Computed values

Within r2SCAN+rVV10, RbBaAg2Te4 [I4mm] is found to have a Te 5s electron count per atom (filled states) of 1.9, a Te 5s-band center vs. EF (occupied states) of -10.90 eV, a Te 5p electron count per atom (filled states) of 4.7 and a Te 5p-band center vs. EF (occupied states) of -2.39 eV.
Sc6Si5 [Ibam] was studied in DFT (r2SCAN), where its L* (CIELAB colour) equals 76, its a* value equals 2, its b* equals 0.00 and its chroma in the CIE L*a*b* colour space equals 2.
Within DFT (r2SCAN), Na5O6U [C2/m] is found to have a U atomic magnetic moment μ(U) of 0.06 Bohr magnetons.
AcMo2O8Sr [I-4m2] was studied in hybrid DFT (HSE06), where its calculated smallest valence-to-conduction band separation at the same k-point equals 1.38 eV.
Within DFT (r2SCAN), CrMn2NSb [P4/mmm] is found to have a Mn NQCC (absolute value) of 64.2 MHz, a highest Mn NQR frequency of 19.1 MHz, an antimony electric field gradient (Vzz) of -1.98 ×10²¹ V/m², an EFG asymmetry parameter η at the Sb site of 0.00, a Sb NQCC (absolute value) of 26.0 MHz and a highest Sb NQR frequency of 7.80 MHz.
Within r2SCAN+rVV10, C6H4CoN4O2 [P2_12_12_1] is found to have a C–H nearest-neighbor distance of 1.08 Å, a nearest-neighbour N–N distance of 1.14 Å, a C–O nearest-neighbor distance of 1.25 Å, a C–N nearest-neighbor distance of 1.34 Å, a nearest-neighbour C–C distance of 1.38 Å and a Co–O nearest-neighbor distance of 1.99 Å.
BaF7Mo [P2_1/m] was studied in r2SCAN+U, where its effective mass of electrons equals 8.90 m_0.
Within DFT (r2SCAN), CdMg5S6 [C2/m] is found to have a shear modulus G of 52.7 GPa, a Young's modulus (Y) of 130 GPa, a ν of 0.23, a crystallographic density Dx of 3.26 g cm⁻³, a B of 80.1 GPa and an elastic anisotropy (universal index) of 0.01.